According to r2SCAN, a LaRh₂P₂(100) slab in No. 129 (8.3 Å film) has a mean nearest-neighbor separation of 2.460 Å, a film thickness (nucleus to nucleus) of 6.729 Å and a minimum interatomic distance of 2.283 Å.